DFT results

gamma-InSe in R3m, interstitial Li by the study of a defect (r2SCAN+rVV10, against HSE06's band edges) -> defect's formation energy in mid-gap, under the growth that favours it 0.12 eV, interstitial's formation energy in mid-gap, from its element -1.37 eV
ordered InSb₀.₅P₀.₅ in I4̄2d, tetragonal by r2SCAN+rVV10 -> volume 29.7 Å³/atom